Formula	Symmetry	System	Theory	Remark	Result
SrRh2SiAs	I4mm	(100) surface, 4.1 Å film	PBEsol	doubtful	electronic DOS in a window of about ±0.2 eV centered on the Fermi energy 0.563 states/eV per atom
La2Ni4AlP3	#115	Hg dopant on an Al site, 1 in 4	HSE06	-	energy of substitution 1.7 eV
La2Zn2In3	#11	neutral In vacancy (6-fold site), 28-atom cell	PBEsol	-	electronic DOS in a window of about ±0.4 eV centered on the Fermi energy 0.570 states/eV per atom
BaCu2Sb2Se6	#2	Br dopant on a Se site (next to 1 Cu and 2 Sb), 1 in 18	optPBE-vdW	-	calculated largest energy gap near the Fermi level 0.418 eV; calculated energy of the lowest unoccupied state relative to the highest occupied state 0.000 eV
CsPb2F5	#139	(100) surface plane, 7.1 Å film	HSE06	doubtful: the cell's symmetry or starting geometry may have kept it from a lower structure	specific surface energy 0.3 J/m²
LaZn3N3	#194	neutral N vacancy (3-fold site), 42-atom cell	BLYP	doubtful: the moment doesn't fit the electron count, so bands are partly filled on this k-mesh	M_tot per cell 0.871 μB; maximum site-projected spin moment 0.173 μB
Al5S8	#216	-	PBEsol	-	electronic DOS in a window of about ±0.4 eV centered on the Fermi energy 0.413 states/eV per atom
CaZnPH	#166	neutral H vacancy, 32-atom cell	r2SCAN	-	M_tot per cell 1 μB; maximum site-projected spin moment 0.109 μB
MgCu2SiS2Se2	#42	-	r2SCAN	-	bulk elastic modulus 73 GPa
Na3Tl2Br5	#12	-	PBEsol	without LO-TO splitting	highest optical phonon frequency at Γ 197 cm-1
La5Si3O	Fmmm	Ga substituting for Si (9-fold site), 1 in 12	HSE06	-	energy of substitution 0.4 eV
ordered Hg0.25Zn0.75S	#6	P dopant on a S site (site 3 of 4), 1 in 16	HSE06	doubtful: it includes the strain energy of another functional's geometry	energy of substitution 3.0 eV